PBE+D3(BJ) gives SSeSn (P-3m1) (at the lattice parameters of MoSSe) a mean nearest-neighbour (NN) spacing of 2.581 Å and an average nearest-neighbor distance at the 6-coordinate Sn site of 2.757 Å. PBE+D3(BJ) gives Sn2S3Se (P3m1) (+3% biaxial strain in the (11-20) plane, other dimensions held) a mean nearest-neighbour (NN) spacing of 2.617 Å, a shortest Se–neighbor distance in the first coordination shell of 2.698 Å and a longest Se–X distance (X = first-shell neighbor) of 2.727 Å.